## Mn-Co-Zn compound Mn$_2$Co$_3$Zn (Cmmm, no. 65)
r²SCAN results
free-carrier plasma frequency: 4.40 eV
√⟨v_F²⟩: 3.46 ×10⁵ m/s
ρλ: 10.6 ×10⁻¹⁶ Ω m²
smallest principal plasma frequency: 4.00 eV
max. plasma freq.: 4.92 eV
ρλ along the most favorable axis: 8.04 ×10⁻¹⁶ Ω m²

## La-Ag-Zn compound La$_3$Ag$_9$Zn$_2$ (Immm, no. 71)
r²SCAN results
free-carrier plasma frequency: 3.45 eV
√⟨v_F²⟩: 4.27 ×10⁵ m/s
ρλ: 19.0 ×10⁻¹⁶ Ω m²
smallest principal plasma frequency: 2.90 eV
max. plasma freq.: 4.18 eV
ρλ along the most favorable axis: 13.5 ×10⁻¹⁶ Ω m²